DFT results

[DFT (PBE)] Al5GaN5P (P3m1), Cd substituting for Al (site 2 of 5), substitution level 1/15 (remark: doubtful: it includes the strain energy of another functional's geometry): ΔE_sub = 2.83 eV
[PET-OMat-S+D3(BJ) (machine-learned potential)] Ga3PAs2 (P3m1), Se substituting for P, substitution level 1/4: ΔE_sub = 0.11 eV